Relaxed structures from a DFT study of these cases:
- an O vacancy with added 2 H near the interface of amorphous Al2O3 on amorphous SiO2
- an O vacancy near the interface of amorphous Al2O3 on amorphous SiO2

They can include metastable forms and reference structures, such as a clean host or a free molecule. Learned potentials proposed many of the starting structures, and made any amorphous part.

A periodic cell (Al52H2O147Si35, charge +4), relaxed in r2SCAN:
236
Lattice="11 0 0 0 11 0 0 0 24.3453" pbc="T T T"
Al 5.356 1.004 0.136
Al 2.519 2.909 0.1
Al 2.375 8.296 0.077
O 2.85 6.335 0.177
O 1.079 1.959 0.406
Si 7.129 7.513 0.445
O 4.175 8.66 0.436
Al 6.066 4.903 0.543
Si 8.986 5.264 0.542
O 4.045 2.127 0.578
Al 0.87 0.209 0.73
O 2.325 10.214 0.68
Al 10.553 2.862 0.795
O 9.471 1.584 1.093
O 7.703 4.424 1.203
O 6.036 6.6 1.295
Al 9.883 7.797 1.259
O 8.091 8.28 1.558
Al 3.814 10.023 1.588
O 2.617 3.819 1.744
O 1.721 7.87 1.723
O 5.184 0.119 1.759
O 9.665 6.085 1.854
Al 2.38 6.213 1.899
O 5.455 4.088 1.977
Al 4.148 3.007 2.172
Al 8.451 1.235 2.383
O 10.974 3.602 2.386
O 0.698 10.865 2.521
O 10.438 8.686 2.624
Al 7.054 4.075 2.938
Al 1.323 9.187 2.853
Al 5.404 6.687 3
O 7.556 10.785 2.966
O 7.08 2.233 3.084
O 3.658 6.417 3.147
Al 1.552 3.662 3.217
Al 10.404 5.102 3.201
Al 7.471 9.026 3.176
O 3.136 9.677 3.204
Al 5.86 0.84 3.264
O 1.277 5.575 3.252
O 5.961 8.253 3.483
O 4.386 1.952 3.582
O 8.715 4.408 3.679
O 9.636 1.473 3.758
Al 0.302 0.863 3.866
O 1.553 2.039 4.034
O 6.209 5.399 3.969
Al 10.128 8.297 4.272
O 2.907 3.981 4.368
Al 2.812 5.709 4.63
O 10.206 6.53 4.595
O 0.874 8.637 4.6
H 8.153 10.991 4.599
Al 9.386 2.921 4.727
O 8.474 8.718 4.701
O 5.488 10.801 4.705
Al 3.904 9.965 4.772
Al 3.15 2.195 4.936
O 10.665 4.173 5.004
H 0.043 6.359 5.095
O 0.164 10.932 5.428
Al 9.006 5.256 5.466
O 8.143 0.198 5.566
O 2.96 0.302 5.551
O 3.527 8.484 5.736
O 4.173 5.817 5.808
Al 6.094 5.753 5.751
O 7.785 6.422 5.782
O 8.177 3.617 5.879
Al 1.791 8.243 6.023
Al 6.448 0.07 6.18
O 10.165 2.149 6.221
O 1.66 6.495 6.158
Al 9.717 0.494 6.272
Al 7.452 8.063 6.458
Al 1.562 0.023 6.568
O 3.377 2.819 6.606
O 5.855 4.345 6.846
O 6.231 1.551 6.939
Al 10.688 3.736 6.933
Al 7.025 3.046 7.033
O 9.885 5.354 7.036
O 5.933 7.133 6.967
O 6.431 9.517 6.956
Al 4.112 4.418 7.084
Al 4.222 7.398 7.118
O 1.552 9.405 7.405
O 1.334 4.084 7.529
O 1.305 1.291 7.739
O 8.786 8.169 7.822
O 9.806 0.018 7.956
Al 1.584 5.771 8.013
O 3.44 6.012 8.143
Al 2.393 2.722 8.18
Al 9.558 6.575 8.252
O 4.007 8.75 8.351
O 10.02 3.011 8.547
Al 10.769 1.416 8.693
O 0.246 6.791 8.711
Al 5.747 9.455 8.721
O 7.318 3.201 8.789
O 3.986 3.618 8.818
Al 8.938 9.693 8.892
Al 2.451 9.291 9.032
O 8.379 5.618 9.19
O 7.34 10.263 9.177
Al 5.677 3.45 9.445
O 5.118 10.995 9.506
Al 8.829 3.834 9.612
O 6.099 7.969 9.748
Al 6.884 6.349 9.807
O 1.778 2.599 9.874
O 5.593 5.149 9.874
O 1.808 5.317 9.863
O 2.511 10.745 10.01
Al 3.713 5.266 10.065
Al 6.743 0.542 10.295
O 0.015 0.82 10.315
O 1.903 8.045 10.353
Al 0.593 6.641 10.545
O 9.601 9.742 10.503
O 8.4 1.112 10.722
O 5.882 2.342 10.805
Al 1.717 1.159 10.939
O 10.179 4.134 10.884
O 9.986 7.14 11.038
Al 4.172 10.78 10.987
Si 9.69 0.216 11.139
Al 1.36 3.929 11.121
O 4.08 6.695 11.219
O 3.235 4.078 11.498
O 7.314 6.781 11.465
Al 5.669 7.846 11.546
O 4.101 9.075 11.482
O 7.835 3.824 11.554
Si 3.011 7.89 11.582
O 5.939 10.926 11.81
O 3.189 0.832 12.066
O 1.007 5.539 12.129
O 0.984 2.373 12.246
Si 6.5 3.05 12.185
Si 8.819 7.03 12.155
Si 9.302 4.226 12.285
O 10.16 0.499 12.664
O 5.446 4.107 12.818
Si 3.815 4.062 13.042
O 9.124 5.647 12.973
O 2.227 7.643 12.951
O 6.9 1.892 13.216
O 5.986 8.314 13.151
O 8.634 8.262 13.163
Si 10.772 1.884 13.299
O 9.708 3.099 13.319
Si 6.294 0.375 13.365
Si 1.717 6.164 13.497
Si 3.437 1.099 13.709
O 3.458 2.708 13.845
O 3.053 5.272 13.81
Si 7.29 8.721 13.999
O 4.862 0.463 14.096
O 7.32 10.369 14.058
O 2.305 0.319 14.51
O 0.661 6.324 14.667
O 0.17 1.644 14.815
O 7.292 8.044 15.432
Si 1.161 0.649 15.638
O 0.408 10.343 16.142
Si 0.025 6.523 16.174
O 9.819 5.474 16.44
O 10.441 8.016 16.387
O 1.847 1.397 16.851
Si 6.962 7.953 17.017
O 1.234 6.274 17.191
O 5.481 7.341 17.232
Si 10.773 9.345 17.259
O 7.096 9.495 17.561
O 8.215 1.243 17.703
O 1.719 3.772 17.726
O 7.883 6.792 17.656
Si 8.898 5.547 17.796
O 3.255 8.327 17.934
O 8.242 4.054 18.007
O 9.523 10.023 18.005
Si 1.894 2.258 18.204
Si 1.942 5.28 18.239
O 3.507 5.699 18.215
Si 8.058 10.661 18.217
Si 4.29 7.126 18.276
O 0.769 8.969 18.461
Si 8.054 2.577 18.678
O 3.329 2.051 18.925
O 9.846 6.034 19.017
Si 2.271 9.027 18.999
O 2.688 10.555 19.198
O 0.773 1.729 19.279
O 6.573 2.348 19.334
O 1.246 5.352 19.71
O 7.449 10.877 19.727
O 4.779 7.257 19.839
Si 3.39 0.79 19.944
O 9.098 2.476 19.945
Si 6.391 1.01 20.25
O 4.9 0.411 20.255
Si 10.78 5.745 20.3
O 2.431 8.219 20.401
Si 0.837 1.337 20.868
Si 3.736 7.523 21.046
O 2.427 1.154 21.235
O 9.915 4.688 21.159
O 0.012 0.025 21.331
Si 9.657 3.134 21.319
O 0.037 6.874 21.397
O 0.106 2.506 21.722
O 6.587 1.42 21.793
O 3.349 6.199 21.886
O 4.441 8.508 22.129
O 9.849 8.94 22.221
O 8.616 2.874 22.552
Si 10.986 7.86 22.641
Si 10.088 10.489 22.56
O 8.68 0.249 22.738
Si 7.749 1.547 22.891
O 1.474 8.378 22.994
O 2.552 4.06 23.222
Si 3.453 5.381 23.251
Si 5.056 9.15 23.425
O 4.966 10.725 23.434
O 4.997 5.004 23.595
O 6.536 8.551 23.76
O 10.773 10.487 24.027
O 8.017 6.344 24.077
O 10.459 7.293 24.097
O 6.934 1.668 24.312
O 10.071 4.301 24.287

A periodic cell (Al52H2O147Si35, charge +4), relaxed in r2SCAN:
236
Lattice="11 0 0 0 11 0 0 0 24.3453" pbc="T T T"
Al 5.409 1.008 0.118
Al 2.558 2.887 0.087
O 3.042 6.175 0.126
Si 7.184 7.496 0.276
O 4.089 8.797 0.259
O 1.085 2.008 0.396
Al 6.09 4.869 0.448
Si 8.989 5.241 0.39
O 4.096 2.142 0.549
Al 0.535 0.373 0.903
Al 10.619 2.926 0.855
O 7.717 4.381 1.034
O 2.115 10.398 0.982
Al 9.993 7.758 1.069
O 9.73 1.476 1.228
O 6.114 6.573 1.163
O 8.228 8.32 1.288
Al 3.748 10.057 1.542
O 2.006 7.817 1.575
O 5.128 0.121 1.708
O 2.682 3.844 1.747
O 9.618 6.078 1.698
O 5.481 4.095 1.902
Al 2.514 6.146 1.928
Al 4.201 2.986 2.16
O 0.055 3.657 2.414
O 10.816 8.435 2.443
Al 1.437 9.35 2.357
Al 8.51 1.254 2.453
O 7.49 10.843 2.732
O 0.467 10.88 2.701
Al 7.107 4.038 2.809
Al 7.525 9.108 2.82
Al 5.549 6.673 2.943
O 7.059 2.226 3.056
Al 10.301 5.138 3.092
Al 5.877 0.776 3.235
Al 1.625 3.78 3.249
O 1.312 5.626 3.221
O 3.798 6.403 3.173
O 6.079 8.28 3.194
O 3.1 9.646 3.198
O 8.772 4.18 3.458
O 4.387 1.943 3.587
O 9.56 1.554 3.897
O 6.349 5.361 3.885
Al 0.228 1.018 3.967
Al 10.25 8.015 4.022
O 1.545 2.152 4.089
O 8.753 8.872 4.087
O 2.992 4.073 4.422
O 9.986 6.365 4.381
O 5.477 10.67 4.636
Al 3.031 5.805 4.736
Al 9.038 3.009 4.822
Al 3.842 9.97 4.772
H 8.483 9.494 4.916
Al 3.167 2.242 4.964
O 0.539 8.74 5.049
H 0.261 9.701 5.216
O 10.407 3.968 5.425
O 0.051 0.163 5.596
O 2.896 0.321 5.556
Al 6.363 5.347 5.722
Al 9.068 5.56 5.667
O 7.82 4.154 5.783
O 3.541 8.504 5.793
O 4.505 5.875 5.886
O 7.652 6.695 5.86
O 8.159 10.26 5.942
Al 6.456 10.78 6.141
O 1.881 6.5 6.189
Al 1.83 8.245 6.198
O 8.769 1.999 6.307
Al 9.394 0.392 6.38
O 3.324 2.874 6.642
Al 1.541 0.125 6.658
O 6.219 1.373 6.684
Al 7.205 2.772 6.953
Al 7.287 7.936 7.044
O 6.037 9.253 7.027
O 5.835 4.108 7.1
Al 10.679 4.053 7.149
Al 4.127 4.435 7.164
O 9.877 5.644 7.24
Al 4.403 7.392 7.291
O 1.549 9.509 7.482
O 1.346 4.205 7.62
O 1.232 1.432 7.746
O 6.08 6.862 7.817
O 9.829 0.082 8.076
Al 1.688 5.872 8.056
Al 2.359 2.802 8.235
O 3.504 6.002 8.17
O 8.689 8.207 8.174
O 10.014 3.061 8.486
O 3.903 8.716 8.482
O 7.374 3.019 8.749
Al 9.602 6.709 8.714
O 0.403 6.951 8.725
Al 10.765 1.472 8.786
Al 5.588 9.573 8.82
O 3.905 3.627 8.888
Al 8.832 9.844 8.994
O 7.224 10.487 9.003
Al 2.373 9.324 9.13
Al 5.71 3.522 9.221
O 8.279 5.568 9.217
O 4.982 0.11 9.521
Al 8.747 3.831 9.612
Al 6.694 6.465 9.56
O 1.67 2.631 9.909
O 5.555 5.136 9.91
O 1.836 5.368 9.91
O 6.062 8.23 9.905
O 2.43 10.788 10.086
Al 6.659 0.711 10.232
Al 3.726 5.226 10.153
O 10.955 0.851 10.411
O 1.874 8.119 10.501
Al 0.676 6.702 10.56
O 9.423 9.818 10.631
O 8.344 1.202 10.726
O 5.851 2.438 10.704
O 9.892 7.091 10.72
O 10.18 4.104 10.865
Al 1.668 1.208 11.012
Al 4.125 10.832 11.042
Al 1.298 3.97 11.147
Si 9.595 0.304 11.225
O 4.071 6.737 11.272
O 7.245 6.782 11.323
O 7.825 3.848 11.53
O 3.16 4.078 11.561
Al 5.673 7.859 11.591
O 4.063 9.15 11.607
Si 3.023 7.938 11.689
O 5.912 10.998 11.76
Si 8.734 7.051 11.957
O 3.165 0.91 12.106
Si 6.446 3.108 12.106
O 0.964 5.635 12.132
O 0.947 2.428 12.31
Si 9.283 4.258 12.251
O 10.055 0.607 12.747
O 5.404 4.148 12.792
O 9.149 5.735 12.821
O 8.633 8.283 12.988
Si 3.786 4.069 13.083
O 2.248 7.668 13.061
O 6.842 1.952 13.154
O 6.004 8.287 13.201
Si 6.29 0.416 13.313
Si 10.729 1.969 13.364
O 9.696 3.215 13.372
Si 1.696 6.19 13.526
Si 3.444 1.124 13.746
O 3.004 5.269 13.849
O 3.481 2.727 13.926
Si 7.351 8.748 13.933
O 7.349 10.402 13.958
O 4.87 0.457 14.084
O 2.297 0.344 14.528
O 0.606 6.316 14.661
O 0.165 1.702 14.867
O 7.449 8.102 15.387
Si 1.139 0.652 15.643
O 0.362 10.33 16.075
Si 0 6.501 16.168
O 9.794 5.45 16.406
O 10.429 7.994 16.4
O 1.822 1.315 16.905
Si 7.015 7.969 16.949
O 5.518 7.363 17.112
O 1.224 6.231 17.162
Si 10.785 9.34 17.229
O 7.125 9.501 17.529
O 7.891 6.793 17.633
O 8.248 1.238 17.692
O 1.786 3.724 17.698
Si 8.883 5.528 17.764
O 3.312 8.356 17.864
O 8.213 4.045 17.974
O 9.556 10.015 18.012
O 3.535 5.714 18.118
Si 1.924 2.218 18.225
Si 1.982 5.247 18.183
Si 4.336 7.135 18.173
Si 8.09 10.655 18.199
O 0.823 8.982 18.398
Si 8.075 2.573 18.663
O 3.372 2.007 18.919
O 9.861 5.975 18.974
Si 2.316 9.007 18.951
O 0.822 1.708 19.331
O 6.604 2.329 19.33
O 2.721 10.516 19.267
O 1.29 5.299 19.658
O 4.844 7.232 19.739
O 7.493 10.859 19.713
O 9.14 2.513 19.915
Si 3.438 0.769 19.964
Si 6.435 0.988 20.239
Si 10.827 5.719 20.235
O 4.95 0.382 20.253
O 2.468 8.116 20.303
Si 0.907 1.328 20.925
Si 3.804 7.492 20.951
O 9.992 4.699 21.168
O 0.099 6.924 21.241
O 2.505 1.175 21.262
Si 9.7 3.144 21.303
O 0.147 0.002 21.466
O 0.132 2.497 21.732
O 6.652 1.391 21.778
O 3.447 6.183 21.843
O 4.463 8.543 22.002
O 9.909 8.915 22.224
O 8.636 2.888 22.518
Si 0.074 7.826 22.541
Si 10.152 10.448 22.629
O 8.775 0.272 22.752
Si 7.803 1.544 22.873
O 1.567 8.342 22.92
O 2.634 3.969 23.136
Si 3.582 5.25 23.135
Si 5.059 9.222 23.295
O 5.032 10.794 23.327
O 5.124 4.87 23.421
O 6.5 8.544 23.659
O 8.066 6.331 23.891
O 10.602 7.141 23.958
O 10.736 10.339 24.146
O 10.104 4.252 24.233
Al 2.538 7.926 24.237
O 7.014 1.647 24.309

A periodic cell (Al52H2O147Si35, charge +3, net moment 1 μB), relaxed in r2SCAN:
236
Lattice="11 0 0 0 11 0 0 0 24.3453" pbc="T T T"
Al 2.59 2.867 0.039
Si 7.298 7.437 0.13
Al 5.336 0.947 0.18
Al 6.077 4.739 0.339
Si 9.034 5.153 0.303
O 4.218 8.648 0.275
O 1.134 1.945 0.395
O 4.056 2.091 0.64
Al 0.867 0.255 0.842
Al 10.589 2.79 0.81
O 7.731 4.312 0.9
O 6.186 6.492 0.929
O 2.301 10.205 1.002
Al 10.047 7.65 1.122
O 9.525 1.501 1.151
O 8.288 8.255 1.218
O 2.046 7.733 1.543
O 2.65 3.9 1.572
O 9.605 5.979 1.641
O 5.154 0.013 1.734
Al 3.916 9.793 1.675
O 5.496 4.031 1.838
Al 2.465 5.995 1.759
Al 4.132 3.057 2.289
O 10.994 3.456 2.399
Al 1.504 9.235 2.405
Al 8.492 1.235 2.478
O 10.856 8.38 2.491
Al 5.574 6.674 2.636
O 0.595 10.871 2.636
Al 7.157 3.986 2.68
Al 7.528 9.078 2.714
O 7.5 10.808 2.749
O 1.182 5.487 2.938
O 3.87 6.271 2.901
O 5.985 8.33 2.86
Al 10.322 5.047 3.02
O 7.046 2.196 3.073
Al 1.593 3.706 3.095
Al 5.87 0.72 3.25
O 3.125 9.501 3.303
O 8.784 4.09 3.407
O 4.406 1.823 3.58
O 6.529 5.5 3.591
Al 0.249 0.98 3.937
O 9.562 1.486 3.922
O 3.192 3.925 3.997
O 8.711 8.788 4.033
O 1.538 2.162 4.099
Al 10.257 7.955 4.07
O 9.944 6.29 4.31
Al 3.302 5.647 4.502
O 5.49 10.574 4.656
Al 8.994 2.973 4.816
H 8.466 9.422 4.838
Al 3.189 2.202 4.936
Al 3.835 9.935 4.883
O 0.485 8.637 5.183
Al 6.455 5.439 5.371
O 2.057 6.406 5.408
H 0.247 9.582 5.391
O 10.3 3.983 5.496
O 0.068 0.166 5.589
O 2.917 0.352 5.573
O 4.713 5.511 5.63
Al 9.068 5.535 5.648
O 7.692 4.164 5.714
O 7.639 6.738 5.821
O 8.174 10.226 5.931
O 3.617 8.512 5.982
Al 6.475 10.748 6.147
Al 1.871 7.934 6.218
Al 9.394 0.403 6.337
O 8.705 1.999 6.306
O 3.27 3.038 6.553
Al 1.543 0.149 6.677
O 6.194 1.333 6.676
Al 7.153 2.744 7.018
Al 4.207 4.515 7.125
Al 7.279 7.921 7.085
O 6.045 9.264 7.114
Al 10.681 4.171 7.195
O 9.791 5.717 7.238
O 5.829 3.958 7.41
Al 4.426 7.648 7.459
O 1.568 9.599 7.523
O 1.239 1.535 7.713
O 1.329 4.388 7.678
O 3.538 6.108 7.907
O 6.06 6.904 7.886
O 9.826 0.133 8.056
Al 2.332 2.95 8.211
Al 1.744 6.021 8.243
O 8.668 8.226 8.216
O 10.022 3.131 8.498
O 3.953 8.863 8.676
Al 10.768 1.529 8.751
Al 9.527 6.703 8.754
O 7.416 2.907 8.859
O 3.833 3.745 8.93
O 0.264 6.819 8.925
Al 5.648 9.671 8.922
Al 8.855 9.887 8.995
Al 2.337 9.411 9.133
O 7.26 10.563 9.063
Al 5.703 3.559 9.195
O 8.239 5.57 9.29
O 5.017 0.217 9.572
Al 6.664 6.495 9.636
Al 8.742 3.826 9.658
O 1.648 2.724 9.916
O 5.546 5.153 9.995
O 1.968 5.494 10.009
O 6.109 8.292 9.985
O 2.434 10.861 10.126
Al 6.683 0.823 10.271
Al 3.764 5.177 10.322
O 10.953 0.934 10.394
O 1.838 8.179 10.529
O 9.477 9.868 10.62
Al 0.605 6.764 10.684
O 8.354 1.246 10.838
O 5.814 2.512 10.76
O 10.152 4.142 10.92
O 9.833 7.148 10.882
Al 1.671 1.281 11.002
Al 4.124 10.893 11.064
Si 9.628 0.343 11.234
Al 1.284 4.01 11.188
O 4.081 6.788 11.335
O 7.193 6.789 11.429
O 7.795 3.89 11.602
O 3.135 4.072 11.67
Al 5.659 7.913 11.659
Si 3.005 7.989 11.696
O 4.042 9.209 11.657
O 5.921 0.05 11.798
O 3.173 0.987 12.133
Si 8.681 7.067 12.068
Si 6.408 3.165 12.159
O 0.925 5.634 12.191
O 0.949 2.473 12.332
Si 9.252 4.285 12.31
O 10.125 0.605 12.758
O 5.367 4.191 12.884
O 9.1 5.743 12.931
O 2.214 7.683 13.062
O 8.595 8.325 13.068
O 6.802 2.01 13.217
Si 3.758 4.083 13.191
Si 6.276 0.465 13.35
O 5.966 8.362 13.272
Si 10.74 1.99 13.378
O 9.684 3.215 13.403
Si 1.673 6.218 13.566
Si 3.43 1.144 13.775
O 2.968 5.296 13.93
O 3.452 2.742 14.033
Si 7.32 8.812 13.994
O 7.333 10.464 14.028
O 4.853 0.479 14.123
O 2.279 0.338 14.532
O 0.579 6.363 14.699
O 0.171 1.735 14.889
O 7.442 8.142 15.437
Si 1.137 0.673 15.652
O 0.345 10.369 16.112
Si 10.964 6.54 16.201
O 10.394 8.033 16.427
O 9.758 5.491 16.453
O 1.848 1.344 16.899
Si 6.982 7.994 16.982
O 5.484 7.377 17.088
O 1.181 6.269 17.204
Si 10.755 9.377 17.255
O 7.078 9.524 17.57
O 8.209 1.266 17.715
O 1.766 3.756 17.691
O 7.849 6.824 17.688
Si 8.847 5.56 17.812
O 3.267 8.367 17.829
O 8.173 4.075 18.006
O 9.517 10.045 18.027
O 3.499 5.739 18.137
Si 1.908 2.25 18.218
Si 1.945 5.271 18.206
Si 4.304 7.16 18.152
Si 8.052 10.681 18.22
O 0.788 9.01 18.426
Si 8.034 2.6 18.69
O 3.34 2.046 18.948
Si 2.298 9.026 18.938
O 9.817 5.998 19.032
O 2.72 10.538 19.214
O 0.782 1.743 19.298
O 6.561 2.348 19.35
O 1.246 5.295 19.677
O 4.847 7.286 19.699
O 7.459 10.88 19.733
O 9.098 2.541 19.94
Si 3.401 0.782 19.964
O 4.91 0.406 20.274
Si 6.4 1.005 20.262
Si 10.798 5.733 20.284
O 2.476 8.138 20.286
Si 0.84 1.326 20.883
Si 3.806 7.484 20.924
O 2.43 1.139 21.246
O 9.967 4.705 21.215
O 0.028 0.002 21.336
Si 9.659 3.148 21.34
O 0.099 6.935 21.284
O 0.092 2.481 21.733
O 3.453 6.111 21.708
O 6.638 1.388 21.791
O 4.469 8.476 22.024
O 9.928 8.922 22.307
O 8.596 2.879 22.55
Si 0.132 7.86 22.578
Si 10.151 10.486 22.614
O 8.747 0.258 22.799
Si 7.761 1.528 22.921
O 1.637 8.392 22.881
O 2.657 3.882 23.026
Si 3.568 5.194 23.019
O 5.109 4.798 23.315
Si 5.123 9.157 23.297
O 5.044 10.728 23.349
O 6.608 8.516 23.543
O 8.228 6.299 23.767
O 10.753 7.168 24.01
O 10.899 10.479 24.044
O 10.191 4.184 24.199
Al 2.582 7.931 24.216
O 6.909 1.652 24.306
O 3.01 6.143 24.313

A periodic cell (Al52H2O147Si35, charge +2), relaxed in r2SCAN:
236
Lattice="11 0 0 0 11 0 0 0 24.3453" pbc="T T T"
Al 2.601 2.854 0.029
Si 7.332 7.4 0.1
Al 5.32 0.903 0.201
Al 6.079 4.699 0.321
Si 9.046 5.11 0.288
O 4.269 8.581 0.282
O 1.16 1.908 0.39
O 4.053 2.063 0.637
Al 0.994 0.201 0.826
Al 10.597 2.736 0.805
O 7.735 4.277 0.873
O 6.225 6.454 0.9
O 2.384 10.104 1.005
O 9.46 1.508 1.111
Al 10.061 7.619 1.15
O 8.296 8.227 1.205
O 2.656 3.888 1.539
O 9.601 5.946 1.62
O 2.061 7.703 1.568
Al 2.457 5.958 1.725
O 5.154 10.978 1.746
O 5.505 4.002 1.825
Al 4.021 9.656 1.758
Al 4.129 3.048 2.299
O 10.991 3.386 2.399
Al 1.54 9.199 2.445
Al 8.484 1.224 2.47
O 10.862 8.383 2.504
Al 5.589 6.656 2.588
O 0.664 10.866 2.611
Al 7.156 3.966 2.672
O 5.919 8.357 2.738
Al 7.51 9.067 2.686
O 7.496 10.793 2.734
O 1.145 5.44 2.842
O 3.904 6.219 2.82
Al 10.329 5.015 2.996
O 7.045 2.18 3.079
Al 1.594 3.683 3.069
Al 5.864 0.7 3.259
O 8.786 4.071 3.376
O 3.145 9.453 3.35
O 4.417 1.799 3.573
O 6.528 5.502 3.586
Al 0.273 0.966 3.917
O 9.576 1.464 3.896
O 3.228 3.894 3.928
O 8.668 8.761 4.018
O 1.56 2.152 4.087
Al 10.241 7.962 4.082
O 9.917 6.289 4.25
Al 3.378 5.607 4.436
O 5.482 10.551 4.66
Al 9.024 2.964 4.788
H 8.444 9.452 4.813
Al 3.206 2.175 4.933
Al 3.825 9.892 4.952
O 2.075 6.395 5.143
O 0.464 8.59 5.222
O 10.332 3.988 5.438
Al 6.442 5.423 5.387
H 0.264 9.519 5.485
O 0.084 0.18 5.567
O 2.931 0.355 5.584
O 4.706 5.489 5.631
Al 9.047 5.531 5.578
O 7.711 4.168 5.676
O 7.607 6.736 5.823
O 8.185 10.278 5.847
O 3.603 8.465 6.027
Al 6.49 10.783 6.133
Al 1.848 7.718 6.23
Al 9.416 0.422 6.298
O 8.739 2.024 6.287
O 3.281 3.045 6.524
O 6.224 1.377 6.64
Al 1.539 0.204 6.687
Al 7.193 2.772 7.011
Al 10.736 4.208 7.14
Al 4.221 4.491 7.141
O 9.801 5.736 7.136
Al 7.219 7.945 7.066
O 6.075 9.339 7.116
O 5.87 3.991 7.39
Al 4.313 7.602 7.542
O 1.496 9.775 7.632
O 1.199 1.635 7.658
O 1.365 4.45 7.66
O 6.022 6.962 7.907
O 9.792 0.184 8.029
O 3.619 6.004 8.064
O 8.655 8.263 8.146
Al 2.325 2.992 8.2
Al 1.707 6.144 8.246
O 10.039 3.208 8.466
Al 9.491 6.717 8.583
Al 10.745 1.581 8.711
O 3.944 8.888 8.712
O 7.462 2.965 8.845
O 3.877 3.675 8.919
Al 5.642 9.678 8.921
O 0.134 6.722 9.036
Al 8.858 9.912 8.966
Al 2.301 9.43 9.135
O 7.26 10.573 9.083
Al 5.737 3.565 9.193
O 8.25 5.649 9.273
O 5.018 0.216 9.597
Al 8.775 3.905 9.635
Al 6.666 6.535 9.666
O 1.659 2.752 9.903
O 5.576 5.157 9.992
O 1.952 5.515 10.018
O 6.118 8.319 10.015
Al 3.767 5.222 10.208
O 2.424 10.868 10.168
Al 6.674 0.798 10.311
O 10.935 0.996 10.358
O 1.81 8.178 10.525
O 9.514 9.886 10.574
Al 0.539 6.77 10.748
O 5.841 2.505 10.751
O 8.334 1.228 10.879
O 10.133 4.193 10.922
Al 1.667 1.31 10.982
O 9.88 7.24 11.128
Al 4.099 10.892 11.072
Si 9.642 0.353 11.207
Al 1.331 4.052 11.164
O 4.085 6.807 11.304
O 7.194 6.82 11.476
O 7.793 3.911 11.59
O 3.17 4.106 11.633
Al 5.646 7.935 11.685
Si 2.989 7.987 11.671
O 4.023 9.214 11.678
O 5.905 0.045 11.834
O 3.184 1.024 12.131
Si 6.422 3.173 12.146
O 0.923 5.598 12.229
Si 8.669 7.083 12.177
O 0.96 2.494 12.317
Si 9.239 4.304 12.316
O 10.17 0.597 12.729
O 5.388 4.197 12.881
O 9.033 5.719 13.019
O 2.204 7.676 13.046
O 6.806 2.024 13.219
Si 3.775 4.11 13.153
O 8.55 8.341 13.176
Si 10.75 1.998 13.346
O 5.92 8.377 13.313
Si 6.26 0.49 13.373
O 9.674 3.2 13.378
Si 1.688 6.212 13.568
Si 3.424 1.187 13.765
O 3.004 5.319 13.923
O 3.44 2.783 14.017
Si 7.263 8.835 14.049
O 7.288 10.485 14.092
O 4.841 0.531 14.152
O 2.277 0.366 14.524
O 0.618 6.356 14.732
O 0.162 1.75 14.87
O 7.391 8.163 15.492
Si 1.127 0.691 15.63
O 0.335 10.386 16.098
Si 10.97 6.546 16.211
O 10.399 8.041 16.426
O 9.755 5.507 16.476
O 1.829 1.349 16.893
Si 6.955 7.995 17.029
O 5.468 7.353 17.12
Si 10.747 9.396 17.24
O 1.159 6.282 17.254
O 7.042 9.521 17.634
O 8.19 1.273 17.731
O 1.734 3.756 17.702
O 7.842 6.832 17.727
Si 8.845 5.571 17.833
O 3.239 8.343 17.827
O 8.17 4.083 18.022
O 9.496 10.051 18.005
Si 1.89 2.247 18.213
Si 1.921 5.264 18.233
O 3.478 5.72 18.167
Si 4.278 7.143 18.169
Si 8.037 10.686 18.237
O 0.776 9.05 18.425
Si 8.029 2.608 18.705
O 3.324 2.048 18.943
Si 2.286 9.028 18.934
O 9.807 5.996 19.064
O 2.746 10.531 19.2
O 0.769 1.729 19.294
O 6.56 2.363 19.377
O 1.23 5.273 19.709
O 4.825 7.289 19.708
O 7.467 10.895 19.757
Si 3.398 0.784 19.958
O 9.097 2.548 19.952
O 4.909 0.427 20.281
Si 6.403 1.015 20.285
Si 10.787 5.728 20.316
O 2.455 8.145 20.287
Si 0.83 1.319 20.88
Si 3.782 7.483 20.933
O 2.42 1.126 21.237
O 9.953 4.703 21.247
O 0.011 0 21.326
O 0.099 6.931 21.311
Si 9.653 3.142 21.36
O 0.091 2.478 21.734
O 3.433 6.096 21.689
O 6.644 1.381 21.813
O 4.462 8.464 22.027
O 9.943 8.923 22.336
O 8.593 2.862 22.568
Si 0.151 7.864 22.602
Si 10.166 10.49 22.63
O 8.753 0.244 22.826
O 1.657 8.401 22.886
Si 7.76 1.511 22.954
O 2.658 3.867 23.01
Si 3.55 5.193 23.012
O 5.095 4.8 23.309
Si 5.145 9.115 23.302
O 5.072 10.685 23.355
O 6.636 8.468 23.503
O 8.268 6.267 23.737
O 10.786 7.179 24.035
O 10.958 10.508 24.032
O 10.216 4.148 24.199
Al 2.584 7.967 24.249
O 6.884 1.633 24.32
O 2.981 6.148 24.285
